Simulation summary

Within DFT (PBE), RuCo3GeSi3 in R3 is found to have a lattice constant a of 6.421 Å, a lattice constant c of 8.024 Å, a density of 7.561 g/cm³ and a mean distance to the nearest neighbour of 2.347 Å.

Within DFT (PBEsol), PtCoSi$_2$ in P2$_1$ is found to have a lattice constant a of 4.559 Å, a lattice constant b of 4.647 Å, a lattice constant c of 4.725 Å, a density of 10.30 g/cm³, a mean distance to the nearest neighbour of 2.360 Å and a β of the conventional cell of 91.52 °.

cubic TiH$_2$ was studied in DFT (PBE), where its lattice constant a equals 4.422 Å, its density equals 3.831 g/cm³ and its mean distance to the nearest neighbour equals 1.915 Å. In experiments on TiH2 (Fm-3m), a = 4.46 Å (face-centered cubic, hydrogen-rich phase, composition presumed TiH2) and the density is 3.752 g/cm³ (fcc).

Within DFT (r2SCAN), ZrSiC$_2$ in R3m (under uniaxial strain of +0.75% in the [0001] direction) is found to have a lattice constant a of 3.302 Å, a lattice constant c of 17.03 Å, a density of 4.441 g/cm³, a mean distance to the nearest neighbour of 1.978 Å, a shortest distance from Zr to its first shell of neighbours of 2.120 Å and a longest distance from Zr to its first shell of neighbours of 2.269 Å.